DFT results

[HSE06] Pt_Se in free-standing monolayer 2H-WSe2 (remark: a hybrid suits the metal reservoir poorly; not checked against measurements): formation energy when neutral (from fcc Pt and solid Se) = 2.63 eV